Formula, Symmetry, Method, Remark, Highest magnetic moment on any atom [μB], Magnetisation μ0M [T]
CoMnTeO6, P-421m, r2SCAN+U, the magnetic order is undecided, 3.21, 0.37